DFT results

Task: estimate the r2SCAN+rVV10 result for La2SiN2S2 (C2/c).
Answer: D_calc 4.66 g/cm³, energy relative to competing phases 110 meV per atom and E_coh 6.10 eV per atom

Task: estimate the r2SCAN+rVV10 result for the (010) Cs8CrO5N9F surface (P1) (without spin polarization) (remark: perhaps lowered by a distortion).
Answer: surface energy 0.28 J m-2

Q: What does PBEsol+DMFT at 600 K with a fixed double counting give for Bi3RhMn (Cmmm) (double counting: fixed, kelvin: 600)?
A: The share of the density of states projected onto magnetic ions at the poorer gap edge in dynamical mean-field theory (0 if there is no gap or a wide band sets it) is 0.00 %.

Q: What does DFT-r2SCAN give for Mo2Al2O7 (P-1)?
A: The shear modulus is 126 GPa and the Young's modulus (Y) is 318 GPa.

Task: estimate the r2SCAN+U result for MoFeO4 (I41md).
Answer: V/N 10.9 Å^3/atom

Task: estimate the r2SCAN+rVV10 result for Bi2ZnZr (P2/m).
Answer: enthalpy of formation -0.26 eV per atom

Q: What does DFT-r2SCAN give for Zn3Ag2O4 (P-42m)?
A: The largest atom-resolved magnetic moment is 0.24 μB, the spontaneous magnetization is 0.00 T and the min(E_non-FM) − E_FM is -14 meV per magnetic atom.

Task: estimate the DFT-r2SCAN result for Tc4Ni3LaO12 (Im-3).
Answer: bulk elastic modulus 222 GPa

Task: estimate the DFT-HSE06 result for perovskite TcCaO3.
Answer: computed lowest direct bandgap 2.64 eV, D_calc 5.36 g/cm³ and energy relative to competing phases -49 meV per atom

Task: estimate the r2SCAN+rVV10 result for WTa2O7 (Immm).
Answer: V/N 12.7 Å^3/atom

Q: What does r2SCAN+rVV10 give for MgSbTe (P3m1)?
A: The enthalpy of formation is -0.67 eV per atom.

Task: estimate the DFT-r2SCAN result for Ag4RuO5 (P-1).
Answer: energy relative to competing phases 7 meV per atom and E_coh 3.67 eV per atom

Task: estimate the DFT-r2SCAN result for Ba3BiSnO4 (Cmcm).
Answer: enthalpy of formation -2.21 eV per atom

Task: estimate the DFT-r2SCAN result for IrCu2O4 (P2/m).
Answer: D_calc 8.38 g/cm³, energy relative to competing phases 51 meV per atom, E_coh 4.55 eV per atom and total density of states (TDOS) at E_F 0.22 per eV per atom

Q: What does PET-MAD, harmonic, on a structure that the potential relaxed and DFT didn't give for Sn2Ga2Ti (Pn-3m)?
A: The lowest Γ-point optical phonon frequency from a machine-learned potential (negative if imaginary) is 63 cm⁻¹, the ML-potential frequency of the top Gamma-point phonon excluding the LO shift is 314 cm⁻¹, the lowest vibrational wavenumber among modes that double the unit cell (machine-learned force field, negative when imaginary) is 64 cm⁻¹, the largest imaginary phonon frequency from a machine-learning potential (given as negative, 0 if none) is 0 cm⁻¹, the MLIP maximum phonon frequency is 328 cm⁻¹ and the average phonon frequency from a machine-learning interatomic potential is 153 cm⁻¹.

Task: estimate the DFT-r2SCAN result for ScNi2Si2 (I4/mmm).
Answer: D_calc 5.29 g/cm³, energy relative to competing phases -36 meV per atom, E_coh 5.34 eV per atom and total density of states (TDOS) at E_F 0.68 per eV per atom